Computed values

Within DFT (LDA), the PtSSe-on-PtSe2 bilayer, AbC BcA stacked, with the PtSSe layer ordered Se-Pt-S upward (stacking written from the bottom layer up, anion sites capitalized, lattice mismatch fully accommodated by strain) (remark: not checked against measurements) is found to have an interlayer sliding energy measured from the AbC AbC registry of 68.22 meV per unit cell, a d_int (distance between the layers' facing atomic planes) of 2.975 Å, a ΔV (top vacuum − bottom vacuum) of -662.2 mV, an interlayer shear frequency ω_S in the rigid-layer model of 12.4 cm-1 and a rigid-layer compressional mode frequency of 28.5 cm-1.
Within r2SCAN+rVV10, an upper-layer-shifted ZrSSe/SnSe2 bilayer, 5/12 of the long diagonal from AbC CaB, with ZrSSe on top ordered S-Zr-Se from the bottom (stacking written bottom to top (capitals = anions), both layers on one strained lattice, AbC AbC at 1/3) (remark: not checked against measurements) is found to have an interlayer sliding energy measured from the AbC AbC registry of 9.56 meV per unit cell, a d_int (distance between the layers' facing atomic planes) of 3.148 Å and a ΔV (top vacuum − bottom vacuum) of -84.2 mV.
a bilayer of HfSSe (Se-Hf-S from the bottom) on HfSSe (S-Hf-Se from the bottom) in AbC CaB stacking (registry given bottom first, anions in caps) was studied in r2SCAN+rVV10 (remark: not checked against measurements), where its interlayer sliding energy measured from the AbC AbC registry equals 78.93 meV per unit cell and its d_int (distance between the layers' facing atomic planes) equals 3.752 Å.
Within HSE06-D3(BJ) on r2SCAN+rVV10 geometries, a bilayer of SnSSe (S-Sn-Se from the bottom) on ZrS2 in AbC CaB stacking (stacking written from the bottom layer up, anion sites capitalized, lattice mismatch fully accommodated by strain) (remark: not checked against measurements; sensitive to the layer spacing, which this method didn't relax) is found to have an interlayer sliding energy measured from the AbC AbC registry of 119.68 meV per unit cell.
Within optB86b-vdW, the ZrSSe-on-ZrS2 bilayer, AbC BcA stacked, with the ZrSSe layer ordered Se-Zr-S upward (stacking written from the bottom layer up, anion sites capitalized, lattice mismatch fully accommodated by strain) (remark: not checked against measurements; sensitive to the choice of valence shells) is found to have an interlayer sliding energy measured from the AbC AbC registry of 30.49 meV per unit cell and a d_int (distance between the layers' facing atomic planes) of 3.118 Å.
an upper-layer-shifted ZrSSe/PtSe2 bilayer, 7/12 of the long diagonal from AbC CaB, with ZrSSe on top ordered Se-Zr-S from the bottom (stacking written bottom to top (capitals = anions), both layers on one strained lattice, AbC AbC at 1/3) was studied in r2SCAN+rVV10 (remark: not checked against measurements), where its interlayer sliding energy measured from the AbC AbC registry equals 27.31 meV per unit cell, its d_int (distance between the layers' facing atomic planes) equals 3.223 Å and its ΔV (top vacuum − bottom vacuum) equals 28.8 mV.
a parallel bilayer of GeI2 in AbC BcA stacking (sites lettered from the bottom, anions in capitals) was studied in DFT (LDA) (remark: not checked against measurements), where its interlayer sliding energy measured from the AbC AbC registry equals 9.06 meV per unit cell, its d_int (distance between the layers' facing atomic planes) equals 3.276 Å, its interlayer shear frequency ω_S in the rigid-layer model equals 11.9 cm-1 and its rigid-layer compressional mode frequency equals 26.3 cm-1.
Within rev-vdW-DF2, a bilayer of PtSSe (S-Pt-Se from the bottom) on SnS2 in AbC BcA stacking (sites lettered from the bottom, anions in capitals, strained to a common lattice) (remark: not checked against measurements; sensitive to the choice of valence shells) is found to have an interlayer sliding energy measured from the AbC AbC registry of 12.20 meV per unit cell and a d_int (distance between the layers' facing atomic planes) of 2.867 Å.
an upper-layer-shifted HfSSe/HfS2 bilayer, 1/6 of the long diagonal from AbC CaB, with HfSSe on top ordered Se-Hf-S from the bottom (stacking written bottom to top (capitals = anions), both layers on one strained lattice, AbC AbC at 1/3) was studied in r2SCAN+rVV10 (remark: not checked against measurements), where its interlayer sliding energy measured from the AbC AbC registry equals 48.22 meV per unit cell, its d_int (distance between the layers' facing atomic planes) equals 3.427 Å and its ΔV (top vacuum − bottom vacuum) equals 45.0 mV.